First-principles data

At the r2SCAN+rVV10 level, tungsten aluminum arsenide (WAl2As4) (space group Cm, No. 8) shows a formation energy of -0.28 eV per atom.